Formula & Symmetry & Case & Theory & Calculated smallest direct gap [eV] \\
\hline
Na3LiS4 & P-6m2 & - & HSE06@PBE & 2.216 \\
Sn$_{3}$GeO$_{8}$ & C2/m & biaxial ε$_{∥}$ = +3%, (001) plane & GGA-PBE & 0.475 \\
Ga$_{2}$AlP$_{2}$As & P3m1 & biaxial ε$_{∥}$ = -3.6%, (0001) plane & GGA-PBE & 1.384 \\
Cs$_{3}$NbO$_{8}$ & I$\bar{4}$2m & - & HSE06@PBE & 5.304 \\